First-principles data

The reaction SiMe3(NEt2) → SiMe3* + NEt2* (with one of the surface's OH pulled off it and onto the Si, so that the unit has no bond to the surface; SiMe3(NEt2) = (diethylamino)trimethylsilane) on amorphous HfO2 with 6.7 OH per 100 Å² of surface (1.19 nm² supercell, gas pressure 10 Pa) was studied in transition-state theory on HSE06-D3(BJ)//r2SCAN+rVV10 (remark: r2SCAN+rVV10 missed its lab check on sticking probabilities; a product has no bond to the surface, and might desorb; one patch of a glass that a learned potential made; the product can fall back, so it assumes a further step that takes 1 s; with estimated vibrations), where its log10 of the net rate per site in s⁻¹ at 150 °C, for this reaction in the absence of competing ones equals -10.4, its log10 of the net rate per site in s⁻¹ at 250 °C, for this reaction in the absence of competing ones equals -10.9, its log10 of the net rate per site in s⁻¹ at 350 °C, for this reaction in the absence of competing ones equals -11.9 and its log10 of the net rate per site in s⁻¹ at 450 °C, for this reaction in the absence of competing ones equals -12.7.
The reaction O-[C3H9Si]* + TiI4 → O-TiI3* + [C3H9Si]I at a full inhibitor layer of (dimethylamino)trimethylsilane (bound by SiMe3(NMe2) + H* → SiC3H9* + C2H7N; 0.7 per nm²) on methylated a-SiO2 (SiOCH model) with 2.8 Si-CH3 and 1.4 OH per nm² (1.45 nm² supercell, gas pressure 10 Pa) was studied in transition-state theory on rev-vdW-DF2//r2SCAN+rVV10 (remark: not checked against measurements; one patch of a glass that a learned potential made; the slab may have a lower form; with estimated vibrations), where its log10 of the net rate per site in s⁻¹ at 250 °C, for this reaction in the absence of competing ones equals -16.5, its log10 of the net rate per site in s⁻¹ at 400 °C, for this reaction in the absence of competing ones equals -12.9 and its log10 of the net rate per site in s⁻¹ at 550 °C, for this reaction in the absence of competing ones equals -10.6.
The reaction C2F3O2* → C2F3O* + O* at a full inhibitor layer of CF3COOH (bound by CF3COOH → C2O2F3* + ½ H2; 6.3 per nm²) on bare Ru(0001) (1.57 nm² cell) was studied in transition-state theory on r2SCAN+rVV10 (remark: this method missed its lab check on layers' densities and losses; faster ways of decomposing weren't searched; the loss may only thin the layer; the product can fall back, so it assumes a further step that takes 1 s; the products may lie far above their lowest places; with estimated vibrations), where its log10 of the net rate per site in s⁻¹ at 150 °C, for this reaction in the absence of competing ones equals -9.9, its log10 of the net rate per site in s⁻¹ at 250 °C, for this reaction in the absence of competing ones equals -8.0 and its log10 of the net rate per site in s⁻¹ at 350 °C, for this reaction in the absence of competing ones equals -6.8.
The reaction [C4H7O2]* + MoCl5 → Cl* + [C4H7O2]MoCl4* at a full inhibitor layer of butanoic acid (bound by nPrCOOH → C4H7O2* + ½ H2; 5.6 per nm²) on bare TiN(100) (1.78 nm² cell, gas at 10 Pa) was studied in transition-state theory on r2SCAN+rVV10 (remark: not checked against measurements; each molecule is taken to wait as the bound ion; from a constrained structure, not a true saddle; the adsorbed precursor is ionized, so this holds only at about one per cell; the final products' energy is unknown; with estimated vibrations), where its log10 of the net rate per site in s⁻¹ at 250 °C, for this reaction in the absence of competing ones equals -22.9, its log10 of the net rate per site in s⁻¹ at 400 °C, for this reaction in the absence of competing ones equals -15.9 and its log10 of the net rate per site in s⁻¹ at 550 °C, for this reaction in the absence of competing ones equals -13.2.